DFT results

We ran DFT-r2SCAN on H at an interstitial site next to F at an interstitial site in m-HfO2 (net spin 0 μB at charge 0 and 1 μB at charge -1) (remark: one charge is never the lowest (negative U); one charge would lose its carrier to a band; the host also self-traps holes; such energies were too low in their lab check) and found that its vertical optical emission energy, defect to valence band, charge -1 before capture is 4.00 eV.